tetragonal Zr₂AgAl in I4/mmm, tetragonal by HSE06 hybrid DFT -> density of states within about 0.2 eV of the Fermi energy 0.657 states/eV per atom, mean magnitude of the group velocity on the Fermi surface 4.636 10⁵ m/s
trigonal Cs₂NaIrCl₆ in P3̄m1, trigonal by PET-OMAD-S (machine-learned potential) -> single-crystal elastic constant C44 1.92 GPa, Poisson's ratio (Voigt–Reuss–Hill average) 0.272, longitudinal sound speed in the polycrystalline material 1.937 km s⁻¹, S-wave velocity of the polycrystalline material 1.084 km s⁻¹, Debye temperature derived from elastic moduli 116.0 K
monoclinic BaAgAuF₆ in C2, monoclinic, +4.5% [001]/[010] shear strain by vdW-DF3-opt1 -> calculated smallest valence-to-conduction band gap at the same k-point 0.416 eV
tetragonal Ca₆MgCd₃Al₂ in I4mm, tetragonal by PET-MAD-S 1.6 (machine-learned potential) -> cell volume per atom 27.5 Å³ per atom
cubic V₆PtZn in Pm3̄, cubic by MACE-MPA-0 (machine-learned potential) -> K0 155 GPa
orthorhombic Mo₃Al₅ in Cmmm, orthorhombic, in the unit cell of Ta₃Al₅ by r2SCAN meta-GGA -> ρ(300 K) 65.9 μΩ-cm
tetragonal Sr₂Mn₂OTe₂F₂ in I4/mmm, tetragonal by r2SCAN+rVV10 -> calculated band gap 1.12 eV
gamma-GaSe in R3m, +1.6% uniaxial strain along [11-20] by BEEF-vdW (remark: doubtful: the differences between the cells may be largely numerical noise or rounding) -> minimum optical phonon frequency ω_min at the Γ point (imaginary modes negative) 47.13 cm^-1